PBE0-D3(BJ)//ωB97X-D3(BJ) gives the gas-phase dissociative electron attachment e⁻ + SnMe2Et → SnMeEt + CH3⁻ (remark: not checked against measurements) a thermodynamic threshold (T = 0 K) of 1.77 eV.
CCSD(T)//ωB97X-D3(BJ) predicts that electron-impact dissociative attachment of BHI₂ gas forming BI₂ and H⁻ (remark: not checked against measurements) has a thermodynamic threshold (T = 0 K) of 3.56 eV.
ωB97M-V//ωB97X-D3(BJ) predicts that the gas-phase dissociative ionization e⁻ + Ti(MeCp)Br3 → Ti(MeCp)Br2⁺ + Br + 2 e⁻ (remark: not checked against measurements) has a thermodynamic threshold (T = 0 K) of 10.39 eV.
ωB97M-V//ωB97X-D3(BJ) gives SH⁻ formation from gaseous PCl<sub>2</sub>(SH) by electron-induced ion-pair dissociation, leaving PCl<sub>2</sub>⁺ (remark: not checked against measurements) a thermodynamic threshold (T = 0 K) of 8.89 eV.
ωB97M-V//ωB97X-D3(BJ) gives F⁻ production by DEA to gas-phase NbF<sub>3</sub> with NbF<sub>2</sub> as the neutral fragment (remark: not checked against measurements; a ground state's spin is unsure) a thermodynamic threshold (T = 0 K) of 2.39 eV.
ωB97M-V//ωB97X-D3(BJ) predicts that the gas-phase dissociative ionization e⁻ + TiCl2(NH2)2 → TiCl2(NH2)⁺ + NH2 + 2 e⁻ (remark: not checked against measurements) has a thermodynamic threshold (T = 0 K) of 11.53 eV.
r2SCAN-D4//ωB97X-D3(BJ) predicts that the gas-phase dissociative electron attachment e⁻ + RuMe4 → RuMe3 + CH3⁻ (remark: not checked against measurements) has a thermodynamic threshold (T = 0 K) of 2.74 eV.
CCSD(T)//ωB97X-D3(BJ) predicts that the gas-phase dissociative ionization e⁻ + BH2(NEtMe) → BH2⁺ + NEtMe + 2 e⁻ (remark: not checked against measurements) has a thermodynamic threshold (T = 0 K) of 13.85 eV.
PBE0-D3(BJ)//ωB97X-D3(BJ) predicts that the gas-phase dissociative electron attachment e⁻ + SnH2(NH2) → SnH2 + NH2⁻ (remark: not checked against measurements) has a thermodynamic threshold (T = 0 K) of 1.56 eV.
r2SCAN-D4//ωB97X-D3(BJ) gives the gas-phase ion-pair formation e⁻ + Ir(cod) → Ir⁻ + cod⁺ + e⁻ (cod: 1,5-cyclooctadiene) (remark: not checked against measurements) a thermodynamic threshold (T = 0 K) of 10.20 eV.
PBE0-D3(BJ)//ωB97X-D3(BJ) gives the gas-phase dissociative electron attachment e⁻ + IrMe → Ir + CH3⁻ (remark: not checked against measurements) a thermodynamic threshold (T = 0 K) of 2.84 eV.
B2GP-PLYP-D3(BJ)//ωB97X-D3(BJ) predicts that the gas-phase dissociative ionization e⁻ + Ru(acac)2(CO) → Ru(acac)(CO) + acac⁺ (rearranged) + 2 e⁻ (acac: acetylacetonato) (remark: not checked against measurements) has a thermodynamic threshold (T = 0 K) of 12.29 eV.
PBE0-D3(BJ)//ωB97X-D3(BJ) predicts that the gas-phase dissociative ionization e⁻ + Zn(NEtMe)2 → Zn(NEtMe)⁺ + NEtMe + 2 e⁻ (remark: not checked against measurements) has a thermodynamic threshold (T = 0 K) of 9.94 eV.
r2SCAN-D4//ωB97X-D3(BJ) predicts that the gas-phase dissociative electron attachment e⁻ + Si(allyl)Cl3 → Si(allyl)Cl2⁻ (rearranged) + Cl (remark: not checked against measurements) has a thermodynamic threshold (T = 0 K) of 2.47 eV.
PBE0-D3(BJ)//ωB97X-D3(BJ) predicts that the gas-phase dissociative ionization e⁻ + InH3(OMe2) → InH3 + Me2O⁺ + 2 e⁻ (remark: not checked against measurements) has a thermodynamic threshold (T = 0 K) of 10.11 eV.
r2SCAN-D4//ωB97X-D3(BJ) predicts that Cl⁻ production by DEA to gas-phase SiCl<sub>2</sub>(AsH<sub>3</sub>) with SiCl(AsH<sub>3</sub>) as the neutral fragment (remark: not checked against measurements) has a thermodynamic threshold (T = 0 K) of 0.55 eV.